vdW-DF2 run on acetylacetone (enol) adsorbed on Mo(110), with half a layer of O in threefold hollows (2×1), associative (non-dissociative) adsorption at 0.89 nm⁻² (remark: at best metastable, as a reacted form is lower in r2SCAN+rVV10) finished: shortest O(adsorbate)-Mo(surface) bond length = 2.36 angstrom